LAK run on rhombohedral ScTi2BiO6 [R3, No. 146], keeping the ScAl2BiO6 lattice finished: total magnetic moment per atom = 0.20 μ_B/atom
r²SCAN run on Cu6NiO4 [P21212] finished: total magnetic moment per atom = 0.18 μ_B/atom